Within PBEsol, Fe9Pd2Pt in P4/mmm is found to have a ΔEf of 0.05 eV atom⁻¹. Within PBEsol, As4Ge3 in I-43d is found to have a ΔEf of 0.18 eV atom⁻¹. CuCdO2 in P4/nmm was studied in PBE (remark: doubtful: it includes the strain energy of another functional's geometry), where its ΔEf equals -0.47 eV atom⁻¹. Pb2ZrTiO6 in Fm-3m was studied in revPBE (remark: doubtful: it includes the strain energy of another functional's geometry), where its ΔEf equals -2.18 eV atom⁻¹. BiKO6Zr2 in P4/mmm was studied in PBE (remark: doubtful: it includes the strain energy of another functional's geometry), where its ΔEf equals -2.47 eV atom⁻¹. Sn4S5Se3 in R3m was studied in LDA, where its ΔEf equals -0.43 eV atom⁻¹. C2VZr in P4/mmm was studied in r2SCAN, where its ΔEf equals -0.60 eV atom⁻¹. Ge2O8PbSi in Pmmm was studied in PBE, where its ΔEf equals -1.42 eV atom⁻¹. RuSiV in F-43m was studied in PBEsol, where its ΔEf equals -0.26 eV atom⁻¹. Within rev-vdW-DF2, CrMoO6 in Amm2 is found to have a ΔEf of -1.80 eV atom⁻¹. Within WC, TlPbI3 in Cmcm (remark: doubtful: it includes the strain energy of another functional's geometry) is found to have a ΔEf of -0.78 eV atom⁻¹. Within PBE, Fe2Mo2NiSi4 in P3m1 (remark: doubtful: it includes the strain energy of another functional's geometry) is found to have a ΔEf of -0.06 eV atom⁻¹. Within MACE-MPA-0 (machine-learned potential), O5SSn in Pnma is found to have a ΔEf of -1.46 eV atom⁻¹. Within PBEsol, MoSi6W2 in C2/m is found to have a ΔEf of -0.50 eV atom⁻¹. Within PBE, BiMg2 in P6/mmm is found to have a ΔEf of 0.04 eV atom⁻¹. Within PBE, In2Ni9Tb in P4/mbm is found to have a ΔEf of -0.22 eV atom⁻¹.